First-principles data

wurtzite AlN, pair made of the H interstitial and a Ti dopant on an Al site (Hᵢ–Ti(Al)), Cs geometry, charge q = 0 by RPBE at r2SCAN's lattice → bond length H-Ti (at the defect) 1.732 Å